Computed values

When NbCoNi2 (Amm2, #38) is calculated with r²SCAN, the niobium 4d occupation number per atom is 4.4, the band center ε_4d − EF of occupied Nb states is -3.40 eV, the cobalt 3d occupation number per atom is 7.9, the band center ε_3d − EF of occupied Co states is -2.19 eV, the nickel 3d occupation number per atom is 8.8 and the band center ε_3d − EF of occupied Ni states is -2.51 eV.
We ran r²SCAN on ScCu4Ag (F-43m) and found that its scandium 3d occupation number per atom is 2.0, its band center ε_3d − EF of occupied Sc states is -2.27 eV, its copper 3d occupation number per atom is 9.8, its band center ε_3d − EF of occupied Cu states is -3.13 eV, its silver 4d occupation number per atom is 9.8 and its band center ε_4d − EF of occupied Ag states is -5.15 eV.
We ran r²SCAN on PdAl4Si (I4_1/amd, #141) and found that its palladium 4d occupation number per atom is 9.3, its band center ε_4d − EF of occupied Pd states is -4.88 eV, its aluminum 3p occupation number per atom is 2.0, its band center ε_3p − EF of occupied Al states is -4.22 eV, its silicon 3p occupation number per atom is 3.2 and its band center ε_3p − EF of occupied Si states is -4.30 eV.
We ran r²SCAN on Sc2Zr4Ga3N3 (C2/c, #15) and found that its scandium 3d occupation number per atom is 1.7, its band center ε_3d − EF of occupied Sc states is -2.48 eV, its zirconium 4d occupation number per atom is 2.7, its band center ε_4d − EF of occupied Zr states is -2.76 eV, its gallium 4s occupation number per atom is 1.2 and its band center ε_4s − EF of occupied Ga states is -5.96 eV.
We ran r²SCAN+rVV10 on Ba11Bi10 (I4/mmm, #139) and found that its barium 5p occupation number per atom is 6.0, its band center ε_5p − EF of occupied Ba states is -13.93 eV, its bismuth 6s occupation number per atom is 1.9, its band center ε_6s − EF of occupied Bi states is -10.09 eV, its bismuth 6p occupation number per atom is 4.5 and its band center ε_6p − EF of occupied Bi states is -1.57 eV.
When C9H19B10N (P-1, #2) is calculated with r²SCAN+rVV10, the nitrogen 2p occupation number per atom is 4.1 and the N 2p-band center vs. VBM (occupied states) is -3.69 eV.
We ran r²SCAN on La4Ni2Au (Cc, #9) and found that its lanthanum 5d occupation number per atom is 2.3, its band center ε_5d − EF of occupied La states is -1.71 eV, its lanthanum 4f occupation number per atom is 0.2, its band center ε_4f − EF of occupied La states is -1.52 eV, its nickel 3d occupation number per atom is 8.8 and its band center ε_3d − EF of occupied Ni states is -2.03 eV.
When LiAc2FeO6 (Fm-3m, #225) is calculated with r²SCAN+U, the oxygen 2p occupation number per atom is 4.8 and the O 2p-band center vs. VBM (occupied states) is -1.94 eV.
We ran r²SCAN on RhPdZnAl (P4mm, #99) and found that its rhodium 4d occupation number per atom is 8.6, its band center ε_4d − EF of occupied Rh states is -3.04 eV, its palladium 4d occupation number per atom is 9.4, its band center ε_4d − EF of occupied Pd states is -3.94 eV, its zinc 3d occupation number per atom is 10 and its band center ε_3d − EF of occupied Zn states is -7.60 eV.
We ran r²SCAN on LaPtSi3 (I4mm) and found that its lanthanum 5d occupation number per atom is 2.2, its band center ε_5d − EF of occupied La states is -3.65 eV, its lanthanum 4f occupation number per atom is 0.3, its band center ε_4f − EF of occupied La states is -1.99 eV, its platinum 5d occupation number per atom is 8.9 and its band center ε_5d − EF of occupied Pt states is -4.85 eV.
We ran r²SCAN+rVV10 on Tl3UNp2S6 (C2/m) and found that its thallium 6s occupation number per atom is 1.9, its Tl 6s-band center vs. VBM (occupied states) is -5.72 eV, its thallium 6p occupation number per atom is 0.9, its uranium 6d occupation number per atom is 2.1, its uranium 5f occupation number per atom is 3.1 and its U 5f-band center vs. VBM (occupied states) is -0.59 eV.
When Ba2SrCo2O6 (R-3m, #166) is calculated with r²SCAN+U, the barium 5p occupation number per atom is 5.9, the Ba 5p-band center vs. VBM (occupied states) is -11.67 eV, the cobalt 3d occupation number per atom is 6.9, the Co 3d-band center vs. VBM (occupied states) is -4.53 eV, the oxygen 2p occupation number per atom is 5.2 and the O 2p-band center vs. VBM (occupied states) is -2.19 eV.